Simulation summary

Task: estimate the r²SCAN+rVV10 result for monoclinic NbSb2(10-1) on a hexagonal NbAu2(10-10) substrate.
Answer: interface separation energy 2.71 J/m2, minimum distance across the interface d_min 2.71 Å and interfacial contact potential 0.81 eV

Task: estimate the r²SCAN with hybrid band edges result for the amorphous La0.8Sr0.2O1.4/GaN insulator-semiconductor interface (remark: a learned potential made the glass).
Answer: hole injection barrier 0.085 eV

Q: What does r²SCAN+rVV10 with HSE06 band edges give for the 2D heterostructure ZrS2/PtSeTe (remark: unreliable, as it has next to no gap; this method failed a lab check: barrier for holes)?
A: The VBO (PtSeTe − ZrS2) is 1.865 eV.

Q: What does r²SCAN with HSE06 band edges give for the YCu5/4H-SiC(0001) interface (remark: this method failed its lab check)?
A: The n-type SBH is 1.07 eV and the p-type SBH is 2.07 eV.

Q: What does r2SCAN meta-GGA give for Ta3Zr on amorphous Al2O3 (remark: a learned potential made the glass)?
A: The vacuum WF of the gate electrode with the dielectric removed is 3.510 eV and the rigid work of separation is 3.335 J/m2.

Task: estimate the a dielectric-dependent hybrid + spin-orbit coupling result for the β-Ga1.75Al0.25O3/β-Ga0.5Al1.5O3 interface, coherently strained to (−201)-oriented β-AlGaO3.
Answer: CBO (β-Ga0.5Al1.5O3 − β-Ga1.75Al0.25O3) 1.089 eV, computed band gap Eg of β-Ga1.75Al0.25O3 5.458 eV and computed band gap Eg of β-Ga0.5Al1.5O3 6.933 eV

Q: What does r²SCAN+rVV10 with HSE06 band edges give for rock-salt HoAs(100)/orthorhombic InI(111) (remark: this method failed a lab check: a barrier's change between two metals on one substrate; 4f levels left out)?
A: The n-type SBH is 0.81 eV and the p-type SBH is 0.61 eV.

Task: estimate the r2SCAN meta-GGA result for the HfC/Ge(001) interface.
Answer: interface energy E_int 1.11 J/m2

Q: What does r²SCAN+rVV10 give for tetragonal MoO2(101) on a B2 YAg(110) substrate?
A: The interface separation energy is 2.87 J/m2 and the minimum distance across the interface d_min is 2.12 Å.

Q: What does r²SCAN+rVV10 give for Fddd TiSi2(001) on P-1 Fe3Al2Si3(001) (remark: this method failed a lab check: work of separation)?
A: The interface separation energy is 3.86 J/m2.

Task: estimate the r2SCAN meta-GGA result for the TaCr2/InGaAs2(001) interface.
Answer: interface energy E_int 0.85 J/m2

Q: What does HSE06 + spin-orbit coupling give for the Ge0.5625Si0.4375/Ge0.1875Si0.8125 interface, coherently strained to (001)-oriented Si?
A: The CBO (Ge0.1875Si0.8125 − Ge0.5625Si0.4375) is -0.142 eV, the VBO (Ge0.5625Si0.4375 − Ge0.1875Si0.8125) is 0.389 eV, the computed band gap Eg of Ge0.5625Si0.4375 is 0.733 eV and the computed band gap Eg of Ge0.1875Si0.8125 is 0.980 eV.